Calculated properties

crystal; space group; system; functional; remark; result
hafnium silicate; No. 141; point defect Bi_Hf, net spin 0 μB at charge +1 and 1 μB at charge 0; DD-r2SCAN; such values missed their lab check; "PL band width W(0 K) for electron capture by the +1 state 0.68 eV; 0 K emission peak width (FWHM) for capture of a VBM hole by the 0 charge state 0.60 eV"
2H-aluminum nitride; -; point defect Sr_Al, net spin 1 μB at charge 0 and 0 μB at charge -1; r²SCAN; such values missed their lab check; PL band width W(0 K) for electron capture by the 0 state 0.47 eV